First-principles data

We ran r²SCAN on the Mg-C pair (Mg_{Hf}–C_{O}) in ferroelectric orthorhombic hafnia (charge -1, at a 3-fold site of O, C1 symmetry, local vibrational mode: the only one, mainly a stretch of O-C) (remark: its lab check passed, but had no case like this) and found that its harm. freq. is 953 1/cm, its harmonic wavenumber ν̃ with the defect's carbon-12 atom replaced by carbon-13 is 929 1/cm and its harmonic frequency ω with an O atom 1.43 Å away from the defect's C labeled as ¹⁸O instead of ¹⁶O is 936 1/cm. We ran rev-vdW-DF2 on the band of the bend of SiH bonded to three Si (4 modes per cell) at the reacting site after the step SiHCl3(g) → SiHCl2* + Cl* (at two neighbouring top atoms (bare Si and bare Si)) on otherwise H-passivated (111) surface of Si (computational cell 1.2 nm² in area) (remark: the product may have lower forms) and found that its intensity-weighted mean harmonic frequency is 601 1/cm.